First-principles data

AlN(0001), with three F for every four top Al atoms, etch step *AlF + HF(g) → *AlF-F + H (on 1 N) (HF splitting its H-F bond), site with one N initially coordinated to four Al (1.91, 1.91, 1.91, 1.91 Å), 1.00 nm² surface cell by r²SCAN+rVV10 (remark: the polar slab has an unscreened field; the saddle covers only a later part of the step; charges from the smooth valence density) => net Bader charge on the N atom involved in the reaction at the transition state -2.31 e, net Bader charge on the Al atom involved in the reaction at the transition state 2.45 e, net Bader charge on the F atom involved in the reaction at the transition state -0.80 e, net Bader charge on the H atom involved in the reaction at the transition state 0.65 e
amorphous Si3N4 surface with 4.3 NH2 nm⁻² and 4.3 NH nm⁻², reaction N-H* + Ru(EtCp)2 → N-Ru(EtCp)* + EtCpH (Ru(EtCp)2 = bis(ethylcyclopentadienyl)ruthenium) at a full inhibitor layer of acetylacetone (enol) (bound by Hacac + NH2* → C5H7O2* + NH3; 3.4 per nm²), less one molecule per cell,, 1.16 nm² supercell by r²SCAN+rVV10 (remark: one patch of a glass that a learned potential made; the slab has a lower form) => net Bader charge of the reacting N atom at the TS -1.59 e, net Bader charge of the reacting H atom at the TS 0.32 e, net Bader charge of the reacting Ru atom at the TS 0.75 e, net Bader charge of the reacting C atom at the TS -0.16 e
clean GaN(0001) with a 2×2 Ga-adatom reconstruction, reaction N2H4(g) → N2H3* + H* (dissociative adsorption; N2H3 goes to the Ga rest atom and H to the Ga adatom) at an adatom and the nearest rest atom (bare Ga and bare Ga), 1.05 nm² surface cell by r²SCAN+rVV10 => net Bader charge of the reacting N atom at the saddle point -0.85 e, net Bader charge of the reacting H atom at the saddle point -0.14 e
H-covered InN(0001)-2×2 with N adatoms, reaction H(g) + H* → H2(g) (abstraction by a radical) at a surface N adatom, 1.30 nm² cell by r²SCAN+rVV10 => net Bader charge of the reacting N atom at the saddle point -1.13 e
pristine Mo(110), reaction Mo(NtBu)2(NMe2)2 → Mo(NtBu)2(NMe2)* + NMe2* (Mo(NtBu)2(NMe2)2 = bis(tert-butylimido)bis(dimethylamido)molybdenum) at a full inhibitor layer of acetylacetone (enol) (bound by Hacac → C5H7O2* + ½ H2; 3.3 per nm²), less one molecule per cell,, 1.54 nm² supercell by r²SCAN+rVV10 => net Bader charge of the reacting N atom at the TS -1.20 e